Calculated properties

HSE06+D3 predicts that cubic Na<sub>3</sub>SF in Pm-3m has a net spin moment of 0.00 Bohr magnetons per atom.
DFT-r2SCAN gives La4BiO4(SO4)(OH)S2 in Pc a net spin moment of 0.00 Bohr magnetons per atom.
DFT-r2SCAN gives tetragonal HfNbMo<sub>4</sub> in P4mm a net spin moment of 0.00 Bohr magnetons per atom.
r²SCAN+rVV10 gives orthorhombic PbBiOF<sub>3</sub> in Pmm2 a net spin moment of 0.00 Bohr magnetons per atom.
DFT-r2SCAN gives monoclinic Li<sub>2</sub>CaPd<sub>2</sub>O<sub>4</sub> in C2/m a net spin moment of 0.00 Bohr magnetons per atom.
DFT-r2SCAN predicts that cubic MgNiZnAl in F-43m has a net spin moment of 0.00 Bohr magnetons per atom.
r²SCAN+rVV10 gives orthorhombic KNa<sub>2</sub>Ni<sub>2</sub>N<sub>2</sub> in Immm a net spin moment of 0.00 Bohr magnetons per atom.
r²SCAN+rVV10 gives Bi13O20 in R3 a net spin moment of 0.00 Bohr magnetons per atom.
r²SCAN+rVV10 gives monoclinic ScGeS<sub>3</sub> in C2/m a net spin moment of 0.00 Bohr magnetons per atom.
DFT-r2SCAN predicts that cubic Li<sub>2</sub>Sb in F-43m has a net spin moment of 0.00 Bohr magnetons per atom.
DFT-r2SCAN predicts that cubic K<sub>2</sub>NaBF<sub>6</sub> in Fm-3m has a net spin moment of 0.00 Bohr magnetons per atom.
DFT-r2SCAN gives trigonal NaGeAsS in P3m1 a net spin moment of 0.00 Bohr magnetons per atom.
DFT-r2SCAN predicts that monoclinic PtGeP in P2<sub>1</sub>/c has a net spin moment of 0.00 Bohr magnetons per atom.
DFT-r2SCAN predicts that monoclinic NaBe<sub>2</sub>F<sub>5</sub> in C2/c has a net spin moment of 0.00 Bohr magnetons per atom.
DFT-HSE06 gives In3AlAsP3 in Pmm2 a net spin moment of 0.00 Bohr magnetons per atom.
DFT-r2SCAN gives AcBO3 in P63mc a net spin moment of 0.00 Bohr magnetons per atom.